Within r2SCAN+D3(BJ), ZrTaSnSe6 (P3m1) is found to have a unit-cell parameter a of 3.702 Å and a lattice parameter c of 18.61 Å.
Within PBE, hafnium(IV) silicate (Cmmm, orthorhombic) is found to have a unit-cell parameter a of 6.405 Å, a unit-cell parameter b of 6.589 Å and a lattice parameter c of 2.983 Å.
Within PBEsol, AlTaO4 (Cmc21) is found to have a unit-cell parameter a of 3.632 Å, a unit-cell parameter b of 15.94 Å, a lattice parameter c of 4.938 Å, a volumetric mass density of 6.316 g/cm³, a mean nearest-neighbour distance of 1.844 Å and an average distance between Ta and its 5 nearest neighbours of 1.947 Å. In experiments on AlTaO4 (alumotantite, Pbcn), the density is 7.47 g/cm³.
wurtzite zinc telluride was studied in PBE, where its unit-cell parameter a equals 4.361 Å, its lattice parameter c equals 7.170 Å, its volumetric mass density equals 5.427 g/cm³, its mean nearest-neighbour distance equals 2.675 Å and its average distance between Zn and its 4 nearest neighbours equals 2.677 Å. In the lab, it shows a = 4.31, c = 7.09 Å (hexagonal high-temperature form, high-temperature form, above 430 C). In the lab, ZnTe (F-43m) shows a density of 5.51 g/cm³ (300 K).